third intermediate in the aqueous cleavage of the B-O bond of B(OH)F-OSi(OH)3 (a cluster model of borosilicate glass) by water (helped by H3PO4), 3 further explicit waters, etchant at 1 mol/L, associative path; at this point: adduct; B3LYP-D4/C-PCM; B-O distance (bond to the leaving group) 1.577 Å
first intermediate in the aqueous cleavage of the B-O bond of B(OH)F-OSi(OH)3 (a cluster model of borosilicate glass) by F⁻ with NH4⁺, 3 further explicit waters, etchant at 1 mol/L, its parts already together, associative path; at this point: adduct; B3LYP-D4/C-PCM; B-O distance (bond to the leaving group) 1.437 Å